r²SCAN predicts that Mg3Ni4Ga2 (space group #12) has a plasma frequency ωp of 4.97 eV, a r.m.s. Fermi speed of 5.48 ×10⁵ m/s, a ρ0λ product of 11.8 ×10⁻¹⁶ Ω m², a minimum plasma energy ħω_p of 3.71 eV, a max. plasma freq. of 6.42 eV and a ρλ along the most favorable axis of 7.68 ×10⁻¹⁶ Ω m².
r²SCAN predicts that Pu2Ni17 (space group #194) has a NN Ni–Ni separation of 2.34 angstrom and a NN Pu–Ni separation of 2.80 angstrom.
r²SCAN predicts that AgMn2Se4 (space group #227) has a shear modulus G of 14.6 GPa, a Young's modulus of elasticity of 40.7 GPa, a Poisson ratio of 0.40, a ρ of 5.70 g/cm^3, a bulk modulus B of 64.8 GPa and a Ranganathan–Ostoja-Starzewski anisotropy index of 1.3.
r²SCAN+rVV10 gives SbP3Se9 (space group Cc) an energy separation ΔE to the next valence band of 0.00 eV.